strained cells' levels (r2SCAN, without spin-orbit coupling) gives CdAlBiTe in No. 160 an electrons' deformation potential of 6.2 eV.
strained cells' levels (r2SCAN, without spin-orbit coupling) gives Ba3CeTe7 in Imm2 an electrons' deformation potential of 2.7 eV.
strained cells' levels (r2SCAN, without spin-orbit coupling) gives BiIn$_{2}$GaS$_{6}$ in No. 11 an electrons' deformation potential of 2.4 eV.
strained cells' levels (r2SCAN, without spin-orbit coupling) gives AgGaSeS in No. 9 an electrons' deformation potential of 5.7 eV.
strained cells' levels (r2SCAN, without spin-orbit coupling) predicts that Sc$_{2}$MoO$_{6}$ in No. 136 has an electrons' deformation potential of 1.1 eV.
strained cells' levels (r2SCAN, without spin-orbit coupling) predicts that RbF·H$_{2}$O in No. 62 has an electrons' deformation potential of 3.5 eV.
strained cells' levels (r2SCAN, without spin-orbit coupling) predicts that Y$_{7}$Cu$_{3}$Te$_{12}$ in No. 1 has an electrons' deformation potential of 2.2 eV.
strained cells' levels (r2SCAN, without spin-orbit coupling) predicts that CdBe$_{2}$Se$_{3}$ in No. 43 has an electrons' deformation potential of 4.9 eV.
strained cells' levels (r2SCAN, without spin-orbit coupling) predicts that Rh$_{2}$Sn$_{3}$S$_{3}$ in No. 148 has an electrons' deformation potential of 3.1 eV.
strained cells' levels (r2SCAN, without spin-orbit coupling) gives MoTeS in No. 164 an electrons' deformation potential of 1.7 eV.
strained cells' levels (r2SCAN, without spin-orbit coupling) gives AgCd$_{2}$AlS$_{4}$ in No. 82 an electrons' deformation potential of 4.5 eV.
strained cells' levels (r2SCAN, without spin-orbit coupling) gives HgGa4As4Se in Imm2 (temperature: 600, bands: hse06, carriers: electrons, doping: 19) an electrons' deformation potential of 8.0 eV.